DFT results

[PET-MAD-S 1.6 (machine-learned potential)] LaAg2Al2 (I4/mmm), -1.5% biaxial strain in the (110) plane (remark: doubtful: it relaxed to a cell whose proportions differ from the given one's by over 8%; without LO-TO splitting): highest phonon wavenumber at q = 0 (without LO–TO splitting) = 347 cm⁻¹
[r²SCAN] Fe2CrCSn (P4/mmm), +3% uniaxial strain along [001], other dimensions held: ⟨dNN⟩ = 2.142 Å, shortest Fe nearest-neighbour distance = 1.953 Å, distance from iron to the furthest atom in its first coordination sphere = 1.953 Å
[PBEsol] BaO6Sb2 (Pbam, no. 55): ΔEf = -1.86 eV/atom
[r²SCAN] CsK2Br3 (Immm), at 4 GPa: calculated energy band gap = 5.32 eV
[HSEsol] BPd2 (Pnnm, no. 58), +2% uniaxial strain along [001] (remark: without LO-TO splitting): highest phonon wavenumber at q = 0 (without LO–TO splitting) = 587 cm⁻¹
[LDA] Au2Ag3 (Immm): calculated energy band gap = 0.00 eV
[PBEsol] NbPd2Pt (P4/mmm, no. 123): electronic density of states near the Fermi level (within about 0.2 eV) = 1.448 states/eV per atom, mean Fermi velocity ⟨vF⟩ = 2.344 10⁵ m/s, isotropic shear modulus μ (Hill approximation) = 78.06 GPa, Young's modulus (Voigt–Reuss–Hill average) = 211.3 GPa, elastic stiffness constant C11 = 340.0 GPa, elastic stiffness constant C12 = 202.0 GPa
[PBEsol] ordered Sn0.9Si0.1 (I-4, no. 82): elastic stiffness constant C33 = 68.21 GPa, elastic stiffness constant C44 = 30.64 GPa, Γ-point frequency of the computational cell's topmost phonon branch = 312.4 cm⁻¹, ν_VRH = 0.270, theoretical Vickers hardness (Hv, empirical model) = 3.677 GPa, longitudinal sound speed in the polycrystalline material = 3.751 km/s
[HSE12] CsNa2RbS2 (P4mm, no. 99): calculated direct gap Eg,dir = 3.793 eV
[r²SCAN] InO (I4/mmm, no. 139), at 2 GPa: (V − V0)/V0 = -1.959 %
[r²SCAN] Br4Cs2Pb (C2/m, no. 12), +2% biaxial strain in the (010) plane: lattice parameter a = 14.29 Å, b-axis lattice constant = 4.559 Å, length of lattice vector c = 9.794 Å, ρ_calc = 4.543 g/cm³, ⟨dNN⟩ = 3.241 Å, shortest Pb nearest-neighbour distance = 3.052 Å
[PET-OMat-S (machine-learned potential)] Cu2SnTe3 (Imm2, no. 44), at 6 GPa: frequency of the lowest Γ-point optical mode (negative values denote imaginary frequencies) = 32.43 cm⁻¹
[PBEsol] NbSiTb (P4/nmm, no. 129): electronic density of states near the Fermi level (within about 0.2 eV) = 2.861 states/eV per atom, spin polarization P close to the Fermi level = -75.54 %, highest spin magnetic moment among all atomic sites = 6.124 μB
[LDA] CaY2Cu (P4/mmm): volume = 26.5 A^3/atom
[PBEsol] Y2Ag3 (I4/mmm): bulk modulus = 82 GPa
[PBEsol+D3(BJ)] AsCuFSr (P4/nmm, no. 129), +2.25% shear strain between [100] and [001]: electronic density of states near the Fermi level (within about 0.2 eV) = 0.379 states/eV per atom
[TM] Zr3Ir2CuAl3 (P-62m): ΔEf = -0.72 eV/atom
[PBEsol] HgP2 (C2/m) (remark: doubtful): length of lattice vector c = 7.804 Å, conventional unit-cell parameter β = 101.3 °
[HSE06] Sr2SnS3Se (Ama2): calculated energy band gap = 3.22 eV
[HISS] BiO8Sr3V (R3m, no. 160) (remark: doubtful): hole conductivity effective mass (directional harmonic mean) = 2.483 m₀
[DD-PBE0] AsNaSr (F-43m, no. 216): calculated energy band gap = 2.08 eV
[LDA] LiLuNiSn (F-43m, no. 216): volume = 15.6 A^3/atom
[PBEsol] KHSe (R3m): volume = 24.6 A^3/atom
[r²SCAN] AgCuHfPt (I-4m2, no. 119): ΔEf = -0.42 eV/atom
[HSE06+D3(BJ)] SSb2 (P4/nmm, no. 129): calculated energy band gap = 0.00 eV
[vdW-DF-cx] Hf3IrZr2 (R-3m, no. 166): electronic density of states near the Fermi level (within about 0.2 eV) = 0.980 states/eV per atom
[HSE06] O2Ti (P3221, no. 154): calculated energy band gap = 5.06 eV [experiment: O2Ti (phase not stated): band gap 3.15 eV (approximate)]
[r²SCAN] chalcopyrite P2SiZn (I-42d, no. 122), +0.5% biaxial strain in the (001) plane: volume = 19.0 A^3/atom
[HSE06+BSE] CsLuScF7 (Amm2) (remark: doubtful): binding energy of the first direct exciton = 2.802 eV, excitation energy of the lowest-lying bright excitonic state = 5.996 eV, n(589 nm) with excitonic effects = 1.595
[PET-OMat-S (machine-learned potential)] FeVF6 (Fm-3m), on the lattice of FeNbF6 (remark: without LO-TO splitting): highest phonon wavenumber at q = 0 (without LO–TO splitting) = 551 cm⁻¹
[MACE-MPA-0 (machine-learned potential)] Sc3GaN (P63/mmc) (remark: without LO-TO splitting): highest phonon wavenumber at q = 0 (without LO–TO splitting) = 594 cm⁻¹
[PBEsol] AgAl2AsSe2 (I-4m2, no. 119): elastic stiffness constant C13 = 53.94 GPa, elastic stiffness constant C33 = 90.00 GPa, elastic stiffness constant C44 = 25.65 GPa, ν_VRH = 0.344, longitudinal sound speed in the polycrystalline material = 4.536 km/s, aggregate shear-wave velocity VS = 2.213 km/s